crystal, symmetry, case, method, remark, result
HF₂⁻ attack on a SiH₂(GeH₃)-GeH₃ cluster representing SiGe with Si–Ge bond rupture in aqueous medium, -, "associative pathway, 3 additional explicit waters, etchant concentration 1 mol/L", ωB97M-V/SMD//B3LYP-D4, this method missed its lab check, "G_rel of the reactant complex (RC) at 25 °C, with the infinitely separated reactants set to zero 29.3 kJ mol⁻¹; Gibbs free energy of the first transition state (Si-F bond formation) relative to the separated reactants at 25 °C 57.7 kJ mol⁻¹; ΔG of the first intermediate (adduct) vs. separated reactants at 25 °C 55.2 kJ mol⁻¹; second-intermediate free energy referenced to the free reactants (bond broken, entering group bonded to the centre, 25 °C) 72.3 kJ mol⁻¹; G(TS3) − ΣG(isolated reactants) for Si–F bond making with H transfer at 25 °C 74.4 kJ mol⁻¹; G(Int3) − G(separated reactants) at 25 °C (Int3: bond cleaved, new group on the centre) 72.2 kJ mol⁻¹"
a Si dangling bond (backed by two Si and one O) near the interface of HfO2 on Si(001), -, "0.4 Å into the Si from interface 1, the upper (001) face of Si against HfO2, total charge +1, reaction: Si-H + H on an anion → bare Si + H2", r2SCAN meta-GGA, "one path at one site in one model; the end was held apart, and is no minimum; a doubtful saddle; no saddle lies above both ends; more than one step, with one saddle converged; the same calculation in HSE06 missed its lab check", reverse barrier 0.00 eV
the reaction SiCl3CH3* → CH3* + SiCl3* on W(110), -, -, rev-vdW-DF2, not checked against measurements, energy of reaction with all species adsorbed separately -1.67 eV
Ca-Zr co-doped wurtzite AlN with 25% Ca and 25% Zr on the cation sites, -, "fully relaxed, single Al₂₄Ca₁₂Zr₁₂N₄₈ SQS", DFT (PBEsol), the same calculation in r2SCAN+rVV10 missed its lab check, "basal-plane high-frequency permittivity ε∞,11, 3 ∥ c 5.95; electronic dielectric constant along [0001] 6.19"
the gas-phase dissociative ionization e⁻ + Mo(C6H6)2 → Mo(C6H6) + C6H6⁺ + 2 e⁻, -, -, ωB97M-V//ωB97X-D3(BJ), not checked against measurements, thermochemical threshold Eth(0 K) 12.41 eV
N(CH3)2 adsorbed on Sc/Si-terminated ScSi(010) (axes c < a < b), -, -, rev-vdW-DF2, this method missed its lab check, "formation energy taking CH₄(g), NH₃(g) and H₂(g) as reference states 0.72 eV"
amorphous InGaO_x (In/Ga = 1/2), -, "O atom (of a hydroxyl; neighbours Ga at 1.89 Å (which has 4 O), Ga at 2.00 Å (5 O); H at 0.973 Å; 0.97 Å from the defect) at an O vacancy holding two H (charge +2; as one H on metal and a hydroxyl; the missing O was bonded to 4 Ga; nearest metals Ga at 1.8 Å, Ga at 2.0 Å, Ga at 2.2 Å, Ga at 2.2 Å and Ga at 3.3 Å)", HSE06 on r²SCAN geometries, such values missed their lab check; a learned potential made the glass, ¹⁷O NMR quadrupolar coupling parameter C_Q 7.71 MHz; quadrupolar asymmetry 0.57
"aqueous SiH₂(NH₂)-NHSiH₃ + OH⁻ reaction (Si–N cleavage, cluster model of hydrogen-rich nitride or polysilazane)", -, "associative pathway, 3 additional explicit waters, etchant concentration 1 mol/L", LC-ωPBE-D3(BJ)/SMD//B3LYP-D4, this method missed its lab check; the change with temperature is unreliable; ωB97M-V's Si-N barriers are far below those from measured etch rates, "log₁₀(k_TST/s⁻¹) per bond (80 °C, [etchant] = 1 M) 3.1"
amorphous GaZnO_x (Ga/Zn = 1/5), -, "Zn atom (neighbours O at 1.90, 1.93 and 2.00 Å; nearest metal Zn at 2.62 Å; 1.88 Å from the defect) at an O vacancy holding one H (charge 0; as H on metal; the missing O was bonded to 4 Zn; nearest metals Zn at 1.9 Å, Zn at 1.9 Å, Zn at 1.9 Å, Zn at 2.7 Å and Zn at 2.9 Å)", LAK on r²SCAN geometries, not checked against measurements; a learned potential made the glass; it may ionize in a larger cell; the isotropic part lacks core polarization; this form is never the stable one in HSE06, ⁶⁷Zn Fermi contact coupling constant 220 MHz; smallest-magnitude principal value of the ⁶⁷Zn hyperfine tensor 207 MHz; intermediate-magnitude principal value of the ⁶⁷Zn hyperfine tensor 210 MHz; largest-magnitude principal component of the zinc-67 hyperfine interaction 242 MHz
gaseous Ir(dmae)2⁺, -, cation of: bis(2-dimethylaminoethoxo)iridium, ωB97M-V//ωB97X-D3(BJ), -, multiplicity of the electronic ground state 1
gas-phase reaction AsH2(NHtBu) → AsH + tBuNH2, -, -, transition-state theory on r²SCAN-D4//PBE0-D3(BJ), not checked against measurements; the products need a change of spin, "common logarithm of the unimolecular rate coefficient in the high-pressure limit (s⁻¹), 200 °C -5.7; common logarithm of the unimolecular rate coefficient in the high-pressure limit (s⁻¹), 300 °C -2.4; common logarithm of the unimolecular rate coefficient in the high-pressure limit (s⁻¹), 400 °C 0.0"
gaseous Zr(MeCp)(OMe)⁻, -, "doublet, anion of: methoxo(methylcyclopentadienyl)zirconium", r²SCAN-D4//ωB97X-D3(BJ), a ground state's spin is unsure, quartet-state electronic energy with respect to the doublet state 0.00 eV
"(Sc, Mo)-codoped t-ZrO₂ (P42/nmc) with dopants on 6.25% and 3.12% of cation sites, respectively", -, "fully relaxed, single Zr₂₉Sc₂MoO₆₄ SQS", r²SCAN+rVV10, -, "average dynamical charge of Sc, Born (transverse) 4.08 e; average dynamical charge of Zr, Born (transverse) 5.46 e; average dynamical charge of Mo, Born (transverse) 5.89 e; average dynamical charge of O, Born (transverse) -2.69 e"
amorphous HfO₂ film surface with an areal OH density of 6.7/nm², -, "reaction RuCpEt(CO)2 → Ru(C5H5)(CO)2* + Et* (RuCpEt(CO)2 = dicarbonyl(cyclopentadienyl)(ethyl)ruthenium), A = 1.19 nm² per cell", r²SCAN+rVV10, not checked against measurements; one patch of a glass that a learned potential made, ΔEr for forming the adsorbed products from the non-interacting reactants 0.30 eV
SiC, P63mc, "Sn on Si's site at the Si core of the basal 30° Shockley partial, 4H polytype, Burgers vector 1/3⟨1-100⟩, line along ⟨11-20⟩, glide plane (0001), core structure: glide set, with its core atoms paired along the line, one defect per 12.3 Å of line", HSE06 on r²SCAN geometries, the same calculation in r2SCAN missed its lab check in Si, "segregation energy to the dislocation for charge state 0, sign chosen so that positive means attraction 0.60 eV"
amorphous Si3N4 with 4.3 NH2 and 4.3 NH per nm², -, "reaction N-H* + HfCpCl3 → N-Hf(C5H5)Cl2* + HCl (HfCpCl3 = trichloro(cyclopentadienyl)hafnium) at a full inhibitor layer of acetic acid (bound by AcOH + NH2* → C2H3O2* + NH3; 4.3 per nm²), 1.16 nm² cell, gas at 10 Pa", transition-state theory on optB88-vdW//r²SCAN+rVV10, not checked against measurements; its edge-sharing tetrahedra may be unusually reactive; one patch of a glass that a learned potential made; the slab has a lower form; with estimated vibrations, "log10 k_fwd (k_fwd in s⁻¹, adsorbed reactant) at 250 °C -3.4"
unpassivated clean Al₀.₅Ga₀.₅As(110) surface, -, "reaction AsH3(g) → AsH2* + H* (dissociative adsorption; AsH2 goes to the Ga atom and H to the As atom) at two bonded surface atoms (bare Ga and bare As), A = 1.36 nm² per surface cell", rev-vdW-DF2//r²SCAN+rVV10, not checked against measurements; one random arrangement of the alloy, binding energy before reaction (negative if bound) -0.52 eV; reaction energy from separated reactants to product -0.55 eV
amorphous InGaO_x (In/Ga = 1/1), -, "O atom (bonded to 2 In and 1 Ga; to 3 In and 1 Ga without the defect; 1.61 Å from the defect) at interstitial H (charge -1; as a hydroxyl; nearest metals Ga at 2.6 Å, In at 2.6 Å, In at 2.6 Å, In at 2.7 Å and In at 3.2 Å)", HSE06 on r²SCAN geometries, "such values missed their lab check; a learned potential made the glass; it may ionize in a larger cell; metals trap two of the electrons, and in HSE06 such forms are almost never as stable as charge +1", ¹⁷O NMR quadrupolar coupling parameter C_Q 3.72 MHz
adlayer of TiCp on Si-terminated C49-TiSi2(021) (axes a < c < b), -, in-plane cell area 1.36 nm², rev-vdW-DF2, not checked against measurements, "ΔEf per adsorbate at 0.7 nm^-2 vs. Ti(s), CH₄(g), H₂(g), mean 2.84 eV; ΔEf per adsorbate at 1.5 nm^-2 vs. Ti(s), CH₄(g), H₂(g), mean 2.87 eV; ΔEf per adsorbate at 2.2 nm^-2 vs. Ti(s), CH₄(g), H₂(g), mean 3.05 eV; ΔEf per adsorbate at 2.9 nm^-2 vs. Ti(s), CH₄(g), H₂(g), mean 3.28 eV"
bond-breaking step N₂H₄* → NH₂NH* + hydrogen adatom on rhodium (111) with a preadsorbed NH density of 7.9 nm⁻², -, in-plane cell area 1.01 nm², r²SCAN+rVV10//rev-vdW-DF2, "the same calculation in rev-vdW-DF2 missed its lab check on clean surfaces' barriers; the layer rearranges into a higher form than its reference, and a lower one may exist; the slab's lower magnetic state isn't used", "Ea from the adsorbed reactant 1.27 eV; Ea of the reverse step, with the products adsorbed apart as the reference 0.64 eV; transition-state energy referenced to the vapour-phase reactant 0.51 eV; transition-state energy relative to that on the clean surface, both referenced to the gas phase 1.40 eV"
oxygen vacancy in an O-rich W(110)/a-Al₂O₃/W(110) stack (6.2 additional O per nm²), -, "interface 2, 1.4 Å from the electrode's outermost plane, site bonded to 1 Al and 3 W, 8.8×10¹³ /cm²", LAK, one site in one model; not checked against measurements, "formation energy with EF at the electrode Fermi level, relative to O₂ molecules 4.16 eV; O scavenging energy, site to electrode interstitial (negative if favorable) 4.95 eV; reaction energy for moving this site's oxygen atom to the nearer interface (negative = exothermic) 0.19 eV"
*AlHCl₂ → *AlCl₂ + *H on the Al/Ni-terminated NiAl(110) facet, -, -, r²SCAN+rVV10//rev-vdW-DF2, the same calculation in rev-vdW-DF2 missed its lab check, Ea from the adsorbed reactant 0.06 eV; transition-state energy referenced to the vapour-phase reactant -2.19 eV
dissociative electron attachment to gas-phase TaF₃(OH) producing TaF₃⁻ and OH, -, -, r²SCAN-D4//ωB97X-D3(BJ), not checked against measurements, thermochemical threshold Eth(0 K) 4.16 eV
bare Ru(0001), -, "reaction Ru(PhEt)(Et-chd) → Ru(PhEt)* + Et-chd* (Ru(PhEt)(Et-chd) = (1-ethyl-1,4-cyclohexadiene)(ethylbenzene)ruthenium), 1.01 nm² cell", optB88-vdW//r²SCAN+rVV10, r2SCAN+rVV10 missed its lab check on barriers; a higher saddle may lie on the way, ETS relative to the separated reactants -1.82 eV
a free-standing (100) film of 5 cation layers cut from polar orthorhombic (Pca21) Hf0.5Zr0.5O2, -, "polar axis c, Hf and Zr in alternate planes, bare", r²SCAN+rVV10, not checked against measurements, mean cation–anion bond length in cation layer 1 (numbered from the positively polarized face) 2.050 Å; mean cation–anion bond length in cation layer 2 (numbered from the positively polarized face) 2.108 Å; mean cation–anion bond length in cation layer 3 (numbered from the positively polarized face) 2.120 Å; mean cation–anion bond length in cation layer 4 (numbered from the positively polarized face) 2.110 Å; mean cation–anion bond length in cation layer 5 (numbered from the positively polarized face) 2.048 Å
Si₀.₅Ge₀.₅(100)(2×1) with two Cl per dimer (one on each atom), -, "etch step (*Ge)SiCl3 → *GeCl + SiCl2(g) (SiCl2 leaving; once the site has reacted with 2 Cl2), at the Si that starts bonded to Cl at 2.07, Cl at 2.07, Cl at 2.08, Cl at 2.69 and Ge at 2.55 Å, whose 2.07 Å bond breaks, whose 2.55 Å bond breaks, 1.22 nm² cell", r²SCAN+rVV10, includes the strain of a crowded layer; may include the relief of strain in an etched pit; one random arrangement of the alloy; other bonds change too, "outward surface dipole change per cell from before to after the step, with any gas-phase product removed 0.00 e Å"
"dimerized Si(100) (2×1) with a monolayer of F, one on each dimer atom", -, "N atom (bonded to 2 H and N, and to Si of the surface) of intact adsorbed N2H4, at a coverage of 0.85/nm²", r²SCAN ΔSCF on r²SCAN+rVV10 geometries, not checked against measurements, "chemical shift ΔEb of the nitrogen 1s binding energy relative to nitrogen bonded to 2 hydrogen atoms and to nitrogen in N₂H₄ vapour 1.27 eV; ΔBE_initial-state(N 1s) vs. N bonded to 2 H and N in N₂H₄(g) 4.02 eV; relaxation contribution to the N 1s chemical shift, referenced to nitrogen bonded to 2 H and one N in the free N₂H₄ molecule -2.75 eV"
wurtzite ZnO with Ca on 16.7% of the cation sites, -, "stress-free, one quasi-random Zn40Ca8O48 cell", DFT-LDA, not checked against measurements, unit-cell dimension a 3.274 Å; c-axis length 5.176 Å
gaseous (cyclopentadienyl)trimethoxotitanium (TiCp(OMe)3), -, "C atom (bonded to H, 2 C and Ti; one of 5 alike), isolated molecule", r²SCAN+rVV10, -, C–H bond length 1.08 Å; d_min(C–C) 1.41 Å; upper end of the C–C bond-length range 1.42 Å; C–Ti bond length 2.41 Å
"(In, Nb)-codoped t-Hf₀.₅Zr₀.₅O₂ (P42/nmc) with dopants on 12.5% and 12.5% of cation sites, respectively", -, "fully relaxed, single Hf₁₂Zr₁₂In₄Nb₄O₆₄ SQS", r2SCAN meta-GGA, "not checked against measurements; the tetragonal cell is distorted, and is tetragonal only on average; the cell is held, and may deform if free", mean optical dielectric constant 4.96
anatase TiO2, I41/amd, Li on Ti's site, DD-RSH-CAM, this charge state isn't settled, nearest-neighbor Li-O distance (charge state -3) 2.04 Å; magnitude of the Li displacement from its lattice site for defect charge -3 0.01 Å
amorphous In-Ga-Zn oxide (In:Ga:Zn = 5:1:3), -, "Zn atom (bonded to 4 O; 2.55 Å from the defect) at interstitial H (charge +1; as a hydroxyl; nearest metals Zn at 2.3 Å, Zn at 2.6 Å, In at 2.6 Å, In at 2.6 Å and Ga at 2.8 Å)", HSE06 on r²SCAN geometries, such values missed their lab check; a learned potential made the glass, zinc-67 quadrupolar coupling C_Q -21.5 MHz